First-principles data

cubic Mg<sub>2</sub>Si, biaxially strained by -2.25% in the (001) plane, cell otherwise fixed; B3LYP; theoretical band gap E<sub>g</sub> 1.2 eV; vs experimental value: unstrained Mg2Si (antifluorite, Fm-3m): band gap = 0.77 eV (0 K, indirect)
wurtzite BP; B3LYP; theoretical band gap E<sub>g</sub> 2.5 eV; vs experimental value: BP (F-43m): band gap = 2.0 eV (298 K)